DFT results

| Crystal | Functional | Remark | Segregation energy referenced to the identical defect in bulk NiAl (negative values favor segregation) [eV] |
|---|---|---|---|
| diffusion of the Ni vacancy along the Σ9 (221)[1-10] symmetric tilt grain boundary in CsCl-type NiAl | DFT-r2SCAN | not checked against measurements | -0.11 |